DFT results

ZrCp(NMe2)3 adsorbed on bare monoclinic ZrO2(-111), undissociated, 0.75 molecules/nm² / HSE06-D3//r²SCAN+rVV10 (remark: not checked against measurements) / E_ad (negative values indicate attraction to the surface) -3.03 eV
SiH3F adsorbate on Mo(110) / rev-vdW-DF2 (remark: this method missed its lab check) / adsorption energy, with more negative values meaning stronger binding -2.49 eV / formation energy E_f with respect to gaseous HF, SiH4 and H2 -3.59 eV
EtOH adsorbed on a free monolayer of MoS2, with one top S in 16 missing, undissociated, 0.72 molecules/nm² / RPBE-D3//r²SCAN+rVV10 (remark: not checked against measurements) / E_ad (negative values indicate attraction to the surface) -0.35 eV
H2 on CH2CHCH2-precovered Rh(111) (2.0 CH2CHCH2/nm²), surface cell area 1.01 nm² / optB88-vdW//rev-vdW-DF2 (remark: the same calculation in rev-vdW-DF2 missed its lab check on clean surfaces; it may split as it lands) / adsorption energy, with more negative values meaning stronger binding -0.32 eV / adsorption energy penalty vs. the clean surface (positive = weaker binding) 0.07 eV
EtOH adsorbed on bare CoSi2(111), ending in a Si-Co-Si trilayer, undissociated, 0.91 molecules/nm² / vdW-DF2 (remark: not checked against measurements) / E_ad (negative values indicate attraction to the surface) -0.34 eV
CO2 on hydroxylated α-quartz SiO2(0001) with 9.7 geminal (Q2) silanols per nm², undissociated, 0.70 molecules/nm² / HSE06-D3//r²SCAN+rVV10 (remark: the same calculation in r2SCAN+rVV10 missed its lab check) / E_ad (negative values indicate attraction to the surface) -0.20 eV
CO2 on a Si(100)-(2×1) slab whose dimers each hold one OH and one H, with all OH on the same side of the row, undissociated, 0.85 molecules/nm² / rev-vdW-DF2//r²SCAN+rVV10 (remark: not checked against measurements; at best metastable, as a reacted form is lower in r2SCAN+rVV10) / E_ad (negative values indicate attraction to the surface) -0.26 eV
NH on Ru(0001) precovered with 0.25 ML O in hcp sites, (2×2) cell, undissociated, 0.99 molecules/nm² / RPBE (remark: not checked against measurements) / E_ad (negative values indicate attraction to the surface) -4.18 eV
N2 adsorbed on bare anatase TiO2(101), coverage 0.86 per nm², intact / RPBE-D3//r²SCAN+rVV10 / E_ad (negative values indicate attraction to the surface) -0.22 eV
HF adsorbed on amorphous Al2O3 with 7.2 OH per nm², coverage 0.90 per nm², intact / rev-vdW-DF2//r²SCAN+rVV10 (remark: not checked against measurements; one small patch, and a learned potential made the glass; the surface is metastable, as it has a lower form; at best metastable, as a reacted form is lower in r2SCAN+rVV10) / E_ad (negative values indicate attraction to the surface) -0.89 eV
Cl2 adsorbate on non-crystalline HfO2 with an areal density of 6.7 OH groups per nm², undissociated, 0.84 molecules/nm² / RPBE-D3//r²SCAN+rVV10 (remark: not checked against measurements; one small patch, and a learned potential made the glass) / E_ad (negative values indicate attraction to the surface) -0.52 eV
SbEt3 adsorbed on bare Cu(111), undissociated, 0.67 molecules/nm² / vdW-DF2 (remark: the same calculation in r2SCAN+rVV10 missed its lab check) / E_ad (negative values indicate attraction to the surface) -0.95 eV
In(NMe2)3 adsorbed on hydroxylated wurtzite ZnO(0001), with 5.6 bridging OH per nm², coverage 0.92 per nm², intact / rev-vdW-DF2//r²SCAN+rVV10 (remark: not checked against measurements; the slab has an unscreened polarization field; counts from the monomer, though the vapour can be largely dimers; a bond of the surface opens) / E_ad (negative values indicate attraction to the surface) -3.22 eV
WCl5/Co(0001), clean surface, undissociated, 1.19 molecules/nm² / vdW-DF2 (remark: the same calculation in r2SCAN+rVV10 missed its lab check) / E_ad (negative values indicate attraction to the surface) -2.23 eV
Ru(EtCp)2 adsorbed on bare Ta(110), coverage 0.81 per nm², intact / rev-vdW-DF2 (remark: the same calculation in r2SCAN+rVV10 missed its lab check; partly dissociated, with a bond stretched by over 18%; at best metastable, as a reacted form is lower in r2SCAN+rVV10) / E_ad (negative values indicate attraction to the surface) -2.68 eV
RuCpEt(CO)2 adsorbed on TiN(111), with a full layer of O in the places of the next N, undissociated, 1.08 molecules/nm² / r²SCAN+rVV10 (remark: not checked against measurements; an idealized termination) / E_ad (negative values indicate attraction to the surface) -0.65 eV
SiCl4 adsorbed on fluorinated MgO(111), with 13.1 bridging F per nm², undissociated, 1.09 molecules/nm² / r²SCAN+rVV10 (remark: not checked against measurements) / E_ad (negative values indicate attraction to the surface) -0.34 eV
SiH4 on Si0.5Ge0.5(100) with mixed Si–Ge dimers, OH on the Si end and H on the Ge end, on alternate sides of the row, undissociated, 0.82 molecules/nm² / HSE06-D3//r²SCAN+rVV10 (remark: not checked against measurements; one random arrangement of the alloy) / E_ad (negative values indicate attraction to the surface) -0.37 eV